Calculated properties

Within LAK on r²SCAN geometries, a Ga atom (bonded to 5 O; to 4 O without the defect; 3.99 Å from the defect) at an O vacancy holding one H (charge +1; as H on metal; the missing O was bonded to 3 Ga; nearest metals Ga at 1.7 Å, Ga at 1.8 Å, Ga at 2.2 Å, Ga at 3.5 Å and Ga at 3.5 Å) in non-crystalline Ga-Zn oxide of metal composition Ga:Zn = 5:1 (remark: such values missed their lab check; a learned potential made the glass; the sign means little, as η is near 1) is found to have a nuclear quadrupole coupling constant C_Q of ⁷¹Ga of -15.1 MHz.